Calculated properties

We ran r2SCAN on the nitrogen–nitrogen complex (NO–NO) in C-type O₃Sc₂ (defect charge +3, C1 point symmetry) and found that its bond length N-N (at the defect) is 1.176 Å and its net spin moment is 1 μB. When Sc on Al's site next to interstitial N in wurtzite AlN (P63mc) (charge -1, Cs symmetry) is calculated with PBEsol at r2SCAN's lattice, the bond length N-N (at the defect) is 1.476 Å. When N on O's site next to N on O's site in rutile GeO2 (P42/mnm) (charge +2, C1 symmetry) is calculated with RPBE at r2SCAN's lattice, the bond length N-N (at the defect) is 1.240 Å. We ran r2SCAN on the scandium–nitrogen complex (Sc_Ga–Nᵢ) in GaN (net charge 0, C1 with pseudo-Cs symmetry) and found that its bond length N-N (at the defect) is 1.342 Å and its net spin moment is 1 μB.